DFT results

[PBEsol+SOC] Rh4Ni [C2/m]: net spin moment = 0.1 Bohr magnetons per atom